{"compound": "Nb3C2", "space_group": "No. 127", "system": "at the lattice parameters of Nb3B2", "method": "r2SCAN", "remark": "without LO-TO splitting", "maximum zone-center phonon frequency (no LO-TO splitting) [cm^-1]": 518}
{"compound": "InAl3P3Sb", "space_group": "No. 25", "system": "(001) in-plane biaxial strain of +3%", "method": "PET-OMAD-S (machine-learned potential)", "remark": "without LO-TO splitting", "maximum zone-center phonon frequency (no LO-TO splitting) [cm^-1]": 396}
{"compound": "Li2TlPBr6", "space_group": "R-3", "method": "LDA", "hole effective mass m_h* harmonically averaged over directions [m₀]": 0.371}
{"compound": "ordered Ba0.5Sr0.5O2", "space_group": "No. 65", "system": "(100) in-plane biaxial strain of +0.5%", "method": "LDA", "volume [Å^3/atom]": 14}
{"compound": "Ga2GeTe", "space_group": "I-42d", "system": "+2% biaxial strain in the (001) plane", "method": "r2SCAN", "a [Å]": 6.081, "c lattice constant [Å]": 11.73, "mass density [g/cc]": 5.200, "average nearest-neighbour interatomic distance [Å]": 2.533, "shortest center-to-vertex distance in the Ga coordination polyhedron [Å]": 2.454, "longest Ga bond length in the first coordination shell [Å]": 2.770}
{"compound": "IrRu3", "space_group": "No. 221", "method": "BLYP", "remark": "doubtful: it includes the strain energy of another functional's geometry", "E_form [eV/atom]": 0.1}
{"compound": "In2SeBr4", "space_group": "No. 139", "method": "r2SCAN", "hole effective mass m_h* harmonically averaged over directions [m₀]": 0.409}
{"compound": "Cs2LiAlCl6", "space_group": "No. 225", "system": "(111) in-plane biaxial strain of +0.75%", "method": "vdW-DF-cx", "volume [Å^3/atom]": 25}
{"compound": "YSc2In3N6", "space_group": "P3m1", "method": "PBEsol", "E_form [eV/atom]": -0.9}
{"compound": "ZrTiSn2S2Se6", "space_group": "Cm", "method": "HSE06+D3(BJ)", "theoretical energy gap [eV]": 0.9}
{"compound": "Al2GeTe", "space_group": "No. 122", "system": "[100]–[001] shear strain: +2.25%", "method": "r2SCAN", "low-frequency dielectric constant": 12}
{"compound": "As4Se4Br3Cl", "space_group": "No. 8", "system": "at the lattice parameters of Sb4Se4Br3Cl", "method": "PET-MAD-S 1.6+D3(BJ) (machine-learned potential)", "min. optical phonon freq. at Γ (imag. as negative) [cm^-1]": -69.11}
{"compound": "NiCo2Pt", "space_group": "No. 123", "method": "SevenNet-l3i5 (machine-learned potential)", "bulk modulus K [GPa]": 226}
{"compound": "matlockite-type SrFI", "method": "r2SCAN", "min. optical phonon freq. at Γ (imag. as negative) [cm^-1]": 56.29, "mean high-frequency relative permittivity": 3.233, "static refractive index n(0) averaged over directions": 1.798, "n_e − n_o": -0.093}
{"compound": "AgInGa4S4Se4", "space_group": "No. 111", "method": "r2SCAN+D4", "theoretical energy gap [eV]": 0.8}
{"compound": "BaIn2TeSe3", "space_group": "C2", "system": "-1% biaxial strain in the (100) plane", "method": "rev-vdW-DF2", "theoretical energy gap [eV]": 1.5}